NbMoCN in P3m1 by LAK -> mean density of states in a window of roughly ±0.2 eV centred on E$_F$ 0.285 states/eV per atom, average v$_F$ 3.773 10⁵ m/s
Pb3GeSn2 in Imm2 by PBE -> mean density of states in a window of roughly ±0.2 eV centred on E$_F$ 0.255 states/eV per atom
VAsCl in P3m1, trigonal, ε$_{biax}$ = +3% in the (0001) plane by LDA -> mean density of states in a window of roughly ±0.2 eV centred on E$_F$ 0.736 states/eV per atom, largest local magnetic moment (spin contribution) 0.002 μ_B
ordered Ta$_{0.5}$Nb$_{0.5}$As$_{0.5}$P$_{0.5}$ in Imm2, orthorhombic by PBEsol -> mean density of states in a window of roughly ±0.2 eV centred on E$_F$ 0.164 states/eV per atom, average v$_F$ 3.231 10⁵ m/s
MnFe$_6$Pt in P4/mmm, tetragonal by r2SCAN -> mean density of states in a window of roughly ±0.2 eV centred on E$_F$ 0.626 states/eV per atom, spin polarization around the Fermi energy -61.58 %, largest local magnetic moment (spin contribution) 3.551 μ_B
dhcp magnesium in P6$_3$/mmc, hexagonal by LDA -> mean density of states in a window of roughly ±0.2 eV centred on E$_F$ 0.424 states/eV per atom
Ag$_3$In$_3$Sn$_2$ in Pmm2, orthorhombic by LDA -> mean density of states in a window of roughly ±0.2 eV centred on E$_F$ 0.358 states/eV per atom
ordered Ge$_{0.2}$Si$_{0.8}$C in R3m, rhombohedral by LDA -> mean density of states in a window of roughly ±0.2 eV centred on E$_F$ 0.175 states/eV per atom
Ti$_2$ZnN$_2$ in P4mm, tetragonal, at a pressure of 10 GPa by PBEsol -> mean density of states in a window of roughly ±0.2 eV centred on E$_F$ 0.457 states/eV per atom
CsCl-type SiRu in Pm-3m by PBE (remark: doubtful) -> mean density of states in a window of roughly ±0.2 eV centred on E$_F$ 0.116 states/eV per atom
Cu3Au-type NbIr$_3$, at a pressure of 7.5 GPa by LDA -> mean density of states in a window of roughly ±0.2 eV centred on E$_F$ 0.375 states/eV per atom, average v$_F$ 6.405 10⁵ m/s
ordered FeS$_{0.5}$Se$_{0.5}$ in P4/nmm, tetragonal, ε$_{biax}$ = +3% in the (001) plane by LDA (remark: doubtful) -> mean density of states in a window of roughly ±0.2 eV centred on E$_F$ 0.632 states/eV per atom
IrRhPt6 in P-6m2, -3.6% biaxial strain in the (0001) plane, other dimensions held by r²SCAN+D3(BJ)+SOC -> mean density of states in a window of roughly ±0.2 eV centred on E$_F$ 1.297 states/eV per atom
GeSb$_2$SeTe$_3$ in R3m, rhombohedral, ε$_{biax}$ = -0.8% in the (0001) plane by PBE (remark: doubtful) -> mean density of states in a window of roughly ±0.2 eV centred on E$_F$ 0.243 states/eV per atom
fluorite-type lanthanum dihydride, CaF2-type starting structure by TPSS -> mean density of states in a window of roughly ±0.2 eV centred on E$_F$ 0.296 states/eV per atom, average v$_F$ 5.417 10⁵ m/s
AuAg$_2$In in Fm$\bar{3}$m, cubic, at a pressure of 3 GPa by PBEsol -> mean density of states in a window of roughly ±0.2 eV centred on E$_F$ 0.273 states/eV per atom, average v$_F$ 13.10 10⁵ m/s